ScInS3 in Cmc2_1, two-dimensional structure, 2-layer by r2SCAN+D3(BJ) => harmonic average of the effective mass of holes over crystal directions 1.340 m0
SrSn5Te6 in C2/m by SevenNet-0 (machine-learned potential) => heat of formation -0.53 eV/atom
CaRh2GaSi in I4mm by HSE06 => computed band gap 0.00 eV
ordered Mg0.25Zn0.75O in I4/mmm, neutral point defect V(Zn) (site 1 of 2), relative to the pure elements, supercell of 40 atoms by r2SCAN+D4 (remark: doubtful: it includes the strain energy of another functional's geometry) => E_form 4.45 eV
Nb2CSe2 in R-3m by HSE06+D3(BJ) => computed band gap 0.00 eV
La2Pt3PdSn2 in P3m1, (11-20) surface, 6.9 Å film by HSE06 (remark: doubtful: it includes the strain energy of another functional's geometry) => specific surface energy 1.12 J/m2
V8Mo in I4/mmm by PBEsol => N(E) within ~0.2 eV of E_F 1.478 states/eV per atom
TaFe(1 1 0) surface in Pm-3m, 8.6 Å thick by PBEsol => N(E) within ~0.2 eV of E_F 0.834 states/eV per atom, spin polarization around the Fermi energy 32.93 %, largest single-site spin moment (m_max) 0.792 μ_B, magnetocrystalline anisotropy per atom (positive favours an easy axis over an easy plane) 0.044 meV atom⁻¹, areal magnetocrystalline anisotropy energy density of the film (easy axis positive) 0.438 mJ/m², M_orb for the most magnetic atomic species 0.015 μ_B
Zr2VFe3 in P6_3/mmc by PBEsol => cell volume per atom 14.1 Å³ per atom
Cs2OsO2Cl4 in I4/mmm, (100) surface, 7.2 Å film by r²SCAN => CBM depth below vacuum 4.14 eV
Ga2Al3As4Sb in Imm2 by r2SCAN-L (remark: doubtful: it includes the strain energy of another functional's geometry) => heat of formation -0.45 eV/atom
NbCoAl in Amm2, neutral Co vacancy (site 1 of 3), 36-atom cell, from the pure elements by r²SCAN => E_form 2.20 eV
KMnO4 in Pnma, (001) surface, 11.1 Å film by PBEsol => CBM depth below vacuum 5.60 eV
KO3Br in R3m, (11-20) surface, 11.9 Å film by HSE06@PBE => CBM depth below vacuum 2.04 eV
Pb2CdSSe2 in Imm2, neutral point defect Se(S), relative to the pure elements, supercell of 30 atoms by r²SCAN => E_form 0.03 eV
YScIn2N4(1 0 0) surface in I-4m2, 7.1 Å thick by vdW-DF3-opt1 => ionisation energy 4.15 eV